Computed values

Task: estimate the transition-state theory on rev-vdW-DF2//r2SCAN+rVV10 (no better than guessing on published processes) result for the initial uptake of MoCl5 after the inhibitor butyl(dimethylamino)dimethylsilane (100 Pa; a layer with a one-molecule gap in each cell wherever it stays) on bare Mo(110) vs. amorphous Si<sub>3</sub>N<sub>4</sub>, NH<sub>2</sub> and NH densities 4.3 and 4.3 nm⁻² (P<sub>prec</sub> = 10 Pa) (remark: this method missed its lab check on sticking probabilities; first steps on ideal surfaces, not a film's selectivity; one patch of a glass that a learned potential made; the slab has a lower form; this approach missed its lab check on selectivity; uptake on Mo(110) is rough; uptake on Si3N4 may be too high).
Answer: log10 uptake rate on Mo(110) minus log10 uptake rate on Si<sub>3</sub>N<sub>4</sub> at 250 °C 0.0 and log10 uptake rate on Mo(110) minus log10 uptake rate on Si<sub>3</sub>N<sub>4</sub> at 400 °C 0.5